DFT results

gas-phase reaction Ga(allyl)3 → Ga(allyl)2 + allyl / PBE0-D3(BJ) / smallest Ga-C interatomic distance to the leaving ligand in the reactant 1.985 Å / longest Ga-C bond length to the leaving ligand in the reactant 3.869 Å / overall Wiberg-Mayer bond order between the leaving ligand and the rest of the complex 0.86 / relaxed bond force constant k_relaxed for the bond that dissociates 201 N/m / q_Bader(leaving ligand) in the reactant -0.42 e / vertical electronic dissociation energy (unrelaxed fragments) 309 kJ mol⁻¹